DFT results

Ca2Cu3AlGe4 (calcium copper aluminum germanide) (space group P-4m2) | mBEEF | density of electronic states g(E) within roughly 0.4 eV on either side of the Fermi level: 0.265 states/eV per atom
Ta3Nb2CN4 (space group P3m1) | PBEsol | density of electronic states g(E) within roughly 0.4 eV on either side of the Fermi level: 0.308 states/eV per atom
(11-20)-oriented LiNbO3-type MgSnO3 surface, film 10.5 angstroms in thickness | PBEsol | specific surface energy: 1.64 J m⁻²
Sc8As4S3 (space group C2/m), Ti on the Sc site (Ti_Sc) (next to 2 As and 3 S), site fraction 1/16 | MS-PBEl (remark: doubtful: it includes the strain energy of another functional's geometry) | substitution energy E_sub: 1.41 eV
Cd3Sn3WO12 (cadmium tin tungsten oxide) (space group R3), neutral Sn monovacancy (V_Sn), 38-atom cell, μi = μi(pure element) | AM05 (remark: doubtful: it includes the strain energy of another functional's geometry) | E_f: 10.55 eV
Sr-Y-Ga compound SrYGa (space group P4/nmm) | r²SCAN+SOC | density of electronic states g(E) within roughly 0.4 eV on either side of the Fermi level: 0.463 states/eV per atom
V-Cr compound VCr (space group Fd-3m), (111) slab, film 6.6 angstroms in thickness | r²SCAN | E_vac − EF: 4.23 eV
Zn3CdHg6S4Te6 (space group Pm) | PET-OMat-S+D3(BJ) (machine-learned potential) | ω_max(Γ) of the simulation cell: 312.6 1/cm